PI₃ (space group R-3), at 2 GPa
functional: r2SCAN+D3(BJ)
remark: doubtful
harmonic average of the effective mass of holes over crystal directions: 1.411 m₀

SnGeSi2O8 (space group Pmmm), +3% biaxial strain in the (001) plane
functional: r2SCAN meta-GGA
harmonic average of the effective mass of holes over crystal directions: 1.508 m₀

GaInSc₂O₆ (space group R3), under biaxial strain of -1.5% in the (0001) plane
functional: GLLB-SC
remark: doubtful
harmonic average of the effective mass of holes over crystal directions: 2.530 m₀

Hf₂SrBaO₆ (space group P4/mmm)
functional: DFT (PBEsol)
remark: doubtful
harmonic average of the effective mass of holes over crystal directions: 1.215 m₀

SnSiO₄ (space group I-4)
functional: DFT (PBE)
remark: doubtful
harmonic average of the effective mass of holes over crystal directions: 5.029 m₀

SnScSe₂I (space group I-4m2)
functional: DFT-LDA
harmonic average of the effective mass of holes over crystal directions: 0.183 m₀
modulus of rigidity (Hill average): 12.55 GPa
modulus of elasticity (Hill average): 34.43 GPa
stiffness matrix element C11: 54.83 GPa
stiffness matrix element C12: 42.59 GPa

SnHfPb₂O₆ (space group P4/mmm)
functional: revPBE
harmonic average of the effective mass of holes over crystal directions: 1.742 m₀

Nb₂Pb₃O₈ (space group C2)
functional: DFT (PBE)
harmonic average of the effective mass of holes over crystal directions: 1.200 m₀

K₂TeOF₄ (space group Cmcm)
functional: DFT (PBEsol)
remark: doubtful
harmonic average of the effective mass of holes over crystal directions: 5.773 m₀

AlGa₃InN₅ (space group P1), ordered P1 structure with 80% unlike-atom pairs
functional: DFT-LDA
harmonic average of the effective mass of holes over crystal directions: 0.397 m₀

cubic TiSrO₃
functional: DFT (PBEsol)
remark: doubtful
harmonic average of the effective mass of holes over crystal directions: 1.112 m₀

GaIn₃P₄ (space group Pmm2), under biaxial strain of -1.5% in the (001) plane
functional: PBE+D3(BJ)
harmonic average of the effective mass of holes over crystal directions: 0.158 m₀

NbBiBa₂O₆ (space group Amm2)
functional: r2SCAN meta-GGA
harmonic average of the effective mass of holes over crystal directions: 0.273 m₀

alpha-cristobalite SiO₂ (space group P4₁2₁2), -1% strain applied along the [110] axis
functional: DFT (PBEsol)
harmonic average of the effective mass of holes over crystal directions: 1.808 m₀
strain energy per atom: 0.457 meV per atom
stress along the uniaxial loading direction (positive for tension): -0.512 GPa

WSnO₅ (space group Cm)
functional: DFT (PBEsol)
remark: doubtful
harmonic average of the effective mass of holes over crystal directions: 5.497 m₀

AlInPAs (space group Pmm2), +2% strain applied along the [100] axis
functional: PBEsol+D3(BJ)
harmonic average of the effective mass of holes over crystal directions: 0.177 m₀

NbScMg₂O₆ (space group P4/mmm)
functional: r2SCAN meta-GGA
remark: doubtful
harmonic average of the effective mass of holes over crystal directions: 1.700 m₀

KGeI₃ (space group R3m)
functional: r2SCAN meta-GGA
harmonic average of the effective mass of holes over crystal directions: 0.191 m₀

Sn₃TiS₈, nanosheet, lattice parameters set to ZrSn₃S₈ values
functional: DFT (PBEsol)
harmonic average of the effective mass of holes over crystal directions: 0.324 m₀

CuAlGeSe4 (space group I-4), -1% biaxial strain in the (100) plane
functional: vdW-DF-C09
harmonic average of the effective mass of holes over crystal directions: 0.280 m₀

PbBF₄I (space group F-43m)
functional: revPBE
harmonic average of the effective mass of holes over crystal directions: 1.616 m₀

BiAlPb₂O₆ (space group Fm-3m)
functional: GLLB-SC
remark: doubtful: the differences between the cells may be largely numerical noise or rounding
harmonic average of the effective mass of holes over crystal directions: 0.742 m₀

AgLiH₂O₂ (space group Pma2), at 6 GPa
functional: DFT-LDA
harmonic average of the effective mass of holes over crystal directions: 1.203 m₀

Ga₂InP₃ (space group Cmc2₁), -1% strain applied along the [100] axis
functional: DFT (PBE)
harmonic average of the effective mass of holes over crystal directions: 0.214 m₀
strain energy per atom: 0.816 meV per atom
stress along the uniaxial loading direction (positive for tension): -1.150 GPa